{"formula": "Ru5Co7", "sg": "P3m1", "xc": "DFT (r2SCAN)", "density of states within about 0.4 eV of the Fermi level [states/eV per atom]": 0.990, "spin polarisation near the Fermi level [%]": -27.67, "largest spin moment on one atom [μB]": 1.939}
{"formula": "trigonal Co-Al compound CoAl11", "sg": "P-3m1, trigonal", "case": "neutral Al_Co, supercell of 48 atoms", "xc": "PBEsol+SOC", "density of states within about 0.4 eV of the Fermi level [states/eV per atom]": 0.445, "largest spin moment on one atom [μB]": 0.291, "largest orbital moment on one atom, in size [μB]": 0.012}
{"formula": "rhombohedral ordered Ge0.125Si0.875", "sg": "R-3m, rhombohedral", "case": "As_Ge, 25% arsenic-substituted, +0.8% equibiaxial strain in (0001) ∥ cubic {111}", "xc": "hybrid DFT (HSE06)", "density of states within about 0.4 eV of the Fermi level [states/eV per atom]": 0.363}
{"formula": "orthorhombic rhodium indium sulfide (RhIn2S4)", "sg": "Imma, orthorhombic", "case": "neutral V_In (4-fold site), supercell of 28 atoms", "xc": "MS-B86bl", "density of states within about 0.4 eV of the Fermi level [states/eV per atom]": 0.137}
{"formula": "monoclinic Hf-Ir-Ni compound HfIrNi", "sg": "P21/m, monoclinic", "xc": "DFT-PBEsol", "density of states within about 0.4 eV of the Fermi level [states/eV per atom]": 0.714}
{"formula": "tetragonal Ta-W compound TaW2", "sg": "I4/mmm, tetragonal", "case": "neutral Ta_W, supercell of 27 atoms", "xc": "DFT (r2SCAN)", "density of states within about 0.4 eV of the Fermi level [states/eV per atom]": 0.503}
{"formula": "Rh5Co8Ni3", "sg": "P3m1", "case": "Fe substituting for Co (site 4 of 8), 12.5% Fe", "xc": "DFT (r2SCAN)", "density of states within about 0.4 eV of the Fermi level [states/eV per atom]": 0.974, "spin polarisation near the Fermi level [%]": -41.16, "net spin moment of the cell [μB]": 20.08, "largest spin moment on one atom [μB]": 3.027}
{"formula": "Hf3RhCoCuAl3", "sg": "P-6", "case": "neutral Co-on-Al antisite, 27-atom cell", "xc": "r2SCAN+rVV10", "density of states within about 0.4 eV of the Fermi level [states/eV per atom]": 0.431, "spin polarisation near the Fermi level [%]": -0.44, "largest spin moment on one atom [μB]": 1.698}
{"formula": "rhombohedral C8MoSi5W2", "sg": "R3m, rhombohedral", "case": "N_C (site 7 of 8), doped with 3.12% nitrogen", "xc": "DFT-PBEsol", "density of states within about 0.4 eV of the Fermi level [states/eV per atom]": 0.349}
{"formula": "tetragonal lanthanum palladium selenide (LaPd4Se2)", "sg": "P42/mnm, tetragonal", "case": "Te_Se, substitution level 1/8", "xc": "TM", "density of states within about 0.4 eV of the Fermi level [states/eV per atom]": 0.489}
{"formula": "AuCu3-type In3U", "case": "Ga_In, substitution level 1/24", "xc": "hybrid DFT (HSE06)", "density of states within about 0.4 eV of the Fermi level [states/eV per atom]": 0.331, "net spin moment of the cell [μB]": 0.000}
{"formula": "hexagonal hafnium germanide (Hf5Ge3)", "sg": "P63/mcm, hexagonal", "case": "Zr_Hf (15-fold site), substitution level 1/20", "xc": "DFT (r2SCAN)", "density of states within about 0.4 eV of the Fermi level [states/eV per atom]": 0.461}